Calculated properties

Compound & Symmetry & System & Theory & Result \\
\hline
hexagonal ordered Sn$_{0.5}$Si$_{0.5}$C & P6$_{3}$mc, No. 186 & -0.8% biaxial strain in the (0001) plane & PET-OMAD-S+D3(BJ) (machine-learned potential) & mean atomic volume 12.7 Å³ per atom \\
tetragonal Sr$_{2}$TiNbO$_{6}$ & P4/mmm, No. 123 & +1.6% uniaxial strain along [110] & PBEsol & mean atomic volume 12.5 Å³ per atom \\
VCrB7C & Pm & +1.5% biaxial strain in the (001) plane & WC & theoretical band gap 0.00 eV \\
HfTa3C4 & Pm-3m & at 5 GPa & PET-OMAD-S (machine-learned potential) & lowest optical phonon frequency at Γ (imaginary shown as negative) 122.2 cm-1 \\
trigonal ordered Hf$_{0.5}$Zr$_{0.5}$Se$_{2}$ & P$\bar{3}$m1, No. 164 & +2.25% biaxial strain in the (0001) plane, other dimensions held & PET-OMat-S+D3(BJ) (machine-learned potential) & strain energy 10.46 meV per atom; average in-plane stress (σ$_{xx}$ + σ$_{yy}$)/2 (tensile > 0) 2.924 GPa \\
hexagonal ordered Hg$_{0.5}$Zn$_{0.5}$Te & P6$_{3}$mc, No. 186 & - & HSE06 & theoretical band gap 0.60 eV \\
ZrSe2 & P-3m1 & - & PBE+D3(BJ) & bulk elastic modulus 35 GPa \\
monoclinic Hf$_{2}$Ta$_{3}$WC$_{6}$ & C2, No. 5 & +2% uniaxial strain along [100], other dimensions held & SevenNet-l3i5 (machine-learned potential) & strain energy 6.556 meV per atom; uniaxial stress σ (positive in tension) 8.947 GPa \\
PbBrI & P3m1 & - & LDA & bulk elastic modulus 20 GPa \\
tetragonal Ni$_{3}$Ag$_{3}$Sn$_{2}$ & P4mm, No. 99 & at 10 GPa & r²SCAN & average DOS within approximately ±0.2 eV of the Fermi level 0.412 states/eV per atom \\
monoclinic AgCu$_{4}$Al$_{5}$ & C2/m, No. 12 & - & PBEsol & average DOS within approximately ±0.2 eV of the Fermi level 0.208 states/eV per atom \\
A15 V$_{3}$Co & - & +0.8% biaxial strain in the (001) plane & SevenNet-0 (machine-learned potential) & mean atomic volume 12.6 Å³ per atom \\
cubic YAl$_{3}$N$_{4}$ & P$\bar{4}$3m, No. 215 & - & rVV10 & average electron effective mass 0.25 mₑ \\
SmSbTe & P4/nmm & - & PBE & magnetic moment 1.80 μB per atom \\
orthorhombic Al$_{3}$As$_{2}$Sb & C222$_{1}$, No. 20 & - & PBE & directionally averaged hole effective mass (harmonic mean) 0.201 mₑ; configurational energy (I$\bar{4}$m2 ordering taken as zero) -6.610 meV per atom \\
hexagonal ordered CuSe$_{0.25}$Te$_{0.75}$ & P$\bar{6}$m2, No. 187 & - & PET-OMat-S (machine-learned potential) & mean atomic volume 19.9 Å³ per atom \\